DFT results

Task: estimate the RPBE//r²SCAN+rVV10 result for the reaction Zr* + 4 F* + 3 SiH4(g) → Zr vacancy + ZrH3F(g) + 3 SiH3F(g) at a top Zr atom (originally bonded to 6 F; already out on the surface, 6.4 Å from its lattice site) on fluorinated (-111)-oriented slab of monoclinic ZrO2 with 18.0 × 10¹⁴ fluorine atoms per cm² (with surface reconstruction, 1.33 nm² surface cell) (remark: r2SCAN+rVV10 missed its lab check on which materials etch; the surface has many rebuilt forms, and lower ones may exist; the surface is metastable, as it has a lower form).
Answer: overall reaction energy per atom removed 4.66 eV